hybrid DFT (HSE06) predicts that Cs5AlH8 (space group I-4) has a computed smallest valence-to-conduction band separation at the same k-point of 3.53 eV and a computed energy gap including spin-orbit interaction of 3.47 eV.